First-principles data

Cu1 Sb1 Ti1 in I4/mmm by DFT (r2SCAN) → mean Bader atomic volume of titanium 11.6 Å3, mean Bader atomic volume of copper 13.9 Å3, mean Bader atomic volume of antimony 26.2 Å3